Computed values

Mn2Co5Pt [P4mm], +2% biaxial strain in the (110) plane
functional: PBEsol
strain normal to the (110) plane: -1.793 %

Ti2NiZn5 [I4/mmm], +0.5% biaxial strain in the (110) plane
functional: r2SCAN
strain normal to the (110) plane: -0.682 %

zircon-type O4ScV, (110) in-plane biaxial strain of +3%
functional: HSE06
strain normal to the (110) plane: -3.453 %

Ag2Nb5 [I4/mmm], (110) in-plane biaxial strain of -1.2%
functional: r2SCAN
strain normal to the (110) plane: 1.217 %

Co2Mn2Y [I4/mmm], (110) in-plane biaxial strain of +1%
functional: r2SCAN
remark: doubtful
strain normal to the (110) plane: -0.720 %

C24H20Si [P-421c], +0.5% biaxial strain in the (110) plane
functional: HSE06+D3
strain normal to the (110) plane: -1.317 %

NPtTi2V [P4/mmm], (110) in-plane biaxial strain of -1%
functional: r2SCAN
strain normal to the (110) plane: 0.754 %

permingeatite (Cu3SbSe4), (110) in-plane biaxial strain of -0.75%
functional: r2SCAN
strain normal to the (110) plane: 0.708 %